{"formula": "B₁₂GeC₂", "sg": "Cm", "xc": "MACE-MPA-0 (machine-learned potential)", "remark": "doubtful: the cell and its end members may not have kept one structure", "energy of mixing from B4C and B4Ge in the Cm structure [meV/atom]": -32.53}